At the DFT-PBEsol level, NaAuCl4 (#14) shows an average Na-site bond length (9 nearest neighbors) of 3.196 Å.